- O_i near the a-Hf0.5Zr0.5O2/a-SiO2 interface, interface 1, 1.2 Å deep in a-Hf0.5Zr0.5O2, charge +1 with 3 Zr neighbours, charge -2 with 3 Zr neighbours, Fermi energy at the a-Hf0.5Zr0.5O2 valence-band top, O2-molecule reservoir: r²SCAN (remark: one site in one model; includes a wider rearrangement of the stack; the defect moves or rebonds away from this site; not converged with the cell's size; not checked against measurements) formation energy (charge 0) 0.95 eV
- product complex of the gas-phase silylation Rh(Me-amd)(CO)2 + Si2H6 → Rh(SiH3)(CO)2 + SiH3N(C(CH3)(NCH3))(CH3), singlet; Me-amd: N,N'-dimethylacetamidinate: ωB97X-D3(BJ) Si-N distance (bond that the reaction forms) 1.77 Å, Si-N Mayer bond order (bond that the reaction forms) 0.90
- one F atom on free-standing monolayer 1H-WSe2 with two Se vacancies, one in each face and as close as they can be: HSE06-D3(BJ) on r2SCAN+rVV10 geometries (remark: barely checked against measurements) binding energy (at its deepest site, against the free atom, positive if bound) 3.81 eV, energy relative to ½ F2 (at its deepest site) -3.05 eV, energy relative to an adatom on the pristine sheet (at its deepest site) -2.55 eV
- Cd-Te bond-breaking step in wet etching of CdTe (modeled by the Cd(OH)(H2O)2-TeH cluster) by liquid water, hydrolysis in pure water, 3 additional explicit water molecules: PBE0-D3(BJ)/SMD//B3LYP-D4 (remark: this method missed its lab check; a structure keeps a stray imaginary mode; includes the metal's uptake of water; the metal may hold too few waters) Gibbs energy of the reactant complex relative to the separated reactants (25 °C) -11.7 kJ/mol, Gibbs energy of the transition state relative to the separated reactants (Cd-Te breaks, 25 °C) 55.8 kJ/mol, Gibbs energy of the product complex relative to the separated reactants (25 °C) 52.5 kJ/mol
- *RhCl(CO)2 → *Rh(CO)2 + *Cl on Rh(211) predosed with chlorine to 5.6 atoms nm⁻², A = 1.07 nm²: harmonic transition-state theory on RPBE//rev-vdW-DF2 (remark: any barrier to entering the layer is left out; no saddle, and the path may rise further; may be too fast, as any rise to the separated fragments isn't counted) log10 of the reaction probability per collision from the gas (300 °C, if the layer doesn't block it) -0.5
- conversion of gaseous Pt(CH3)2(CO)2 + O2 into solid Pt and gaseous 4 CO + 3 H2: CCSD(T) with measured sublimation enthalpies reaction enthalpy at 298 K -2.19 eV
- cassiterite (tin(IV) oxide), substitutional Mg impurity at the Sn site (Mg_Sn), charge state -2: PBEsol (partly with r2SCAN force constants) + T-matrix (remark: not checked against measurements; the defect's scattering is probably a little low; a charged defect's resonance can depend on the cell's size) lowest resonant phonon-scattering frequency (sharp or broad, from the scattering phase shifts) 4.4 THz
- wurtzite CdS (P63mc) with Al on 2.78% of the Cd sites (5.5×10²⁰ cm⁻³), periodic array of neutral dopants, at the undoped r2SCAN+rVV10 lattice, no spin-orbit coupling: TASK on r2SCAN geometries (remark: not checked against measurements) Fermi level above the conduction band edge (undoped host with as many electrons in jellium) 0.829 eV
- reaction Ru(Me-amd)2(CO)2* → Ru(Me-amd)2(CO)* + CO* on Ru(0001) precovered with 5.0 O per nm², 1.59 nm² cell, Me-amd: N,N'-dimethylacetamidinate: r2SCAN+rVV10//rev-vdW-DF2 (remark: the same calculation in rev-vdW-DF2 missed its lab check on clean surfaces' barriers) activation barrier from the adsorbed reactant 0.51 eV, energy of the transition state relative to the gas-phase reactant -4.04 eV
- amorphous phase of In-Ga-Zn-O with 3:2:1 cation stoichiometry, O atom (bonded to 2 In and 1 Ga; 3.57 Å from the defect) at an O vacancy (charge +2; the missing O was bonded to 2 In and 1 Ga; nearest metals Ga at 2.1 Å, In at 2.4 Å, In at 2.4 Å, In at 3.5 Å and Ga at 3.7 Å): LAK on r2SCAN geometries (remark: such values missed their lab check; a learned potential made the glass) quadrupole coupling C_Q of ¹⁷O 2.70 MHz
- GaP (space group F-43m), recoiling P atom, bonded to 4 Ga, 144-atom cell at 0 K, kicked along [-0.2 -1 -0.57], 29° from pointing at a bonded neighbour, on a line that passes 1.1 Å from the Ga atom 2.1 Å ahead, one trajectory after a recoil of 20.6 eV: r²SCAN (remark: not checked against measurements) energy stored in the relaxed damage 4.30 eV
- clean Mo(110) surface, Si atom (bonded to 2 H, and to 4 Mo of the surface) of intact adsorbed SiH2, adsorbed at an areal density of 0.89/nm²: r2SCAN ΔSCF on r2SCAN+rVV10 geometries (remark: its lab check passed, but had no case like this; at best metastable, as a reacted form is lower) core-level Si 2p3/2 binding energy (from the Fermi level, calibrated to one measured line) 99.10 eV
- Si–N bond cleavage by aqueous HF2⁻ in the silicon nitride cluster model Si(NH2)2(OH)-NHSiH3, no further explicit waters, etchant at 1 mol/L, associative path: ωB97M-V/C-PCM//B3LYP-D4 (remark: this method missed its lab check; with so few waters the separated reactants lie too high, so the etchant seems too reactive) Gibbs energy of the reactant complex relative to the separated reactants (25 °C) 8.7 kJ/mol, Gibbs energy of the first transition state relative to the separated reactants (Si-F forms, 25 °C) 63.4 kJ/mol, Gibbs energy of the first intermediate relative to the separated reactants (adduct, 25 °C) -8.7 kJ/mol, Gibbs energy of the second transition state relative to the separated reactants (H transfer, 25 °C) 57.7 kJ/mol, Gibbs energy of the second intermediate relative to the separated reactants (adduct, 25 °C) 22.8 kJ/mol, Gibbs energy of the product complex relative to the separated reactants (25 °C) -33.8 kJ/mol
- amorphous HfO2 with 6.7 OH groups/nm², surface O atom (bonded to 2 H and Hf; donating 2 H bonds to O; 2.9 Å below the adsorbate-free surface's top heavy atom) beside reacted BuPO3H2 (split into C4H10O3P (on Hf) and H (on O)), adsorbed at an areal density of 0.42/nm²: r2SCAN+rVV10 (remark: one small patch, and a learned potential made the glass; other products may be lower) shortest bond length O-H 0.98 Å, longest bond length O-H 0.99 Å, bond length O-Hf 2.28 Å, shortest hydrogen-bond length from H to its acceptor (donated to O) 1.67 Å
- amorphous In-Ga-Zn oxide (In:Ga:Zn = 1:4:1), Ga atom (bonded to 4 O at 1.81 to 1.89 Å), defect-free, quenched sample 4: HSE06 on r2SCAN geometries (remark: such values missed their lab check; a learned potential made the glass) quadrupole coupling C_Q of ⁷¹Ga 18.8 MHz
- a-GaZnO (Ga:Zn = 1:1), O atom (of those within 4 Å) whose 1s level changes most at an O vacancy holding one H (charge +1): HSE06 on r2SCAN geometries (remark: such values missed their lab check; a learned potential made the glass; some sites include a lasting rearrangement of the glass) size of the quadrupole coupling C_Q of ¹⁷O (mean over the 4 sites where it's bonded to 3 Ga) 5.27 MHz, size of the quadrupole coupling C_Q of ¹⁷O (mean over the 4 sites where it's bonded to 1 Ga and 2 Zn) 5.22 MHz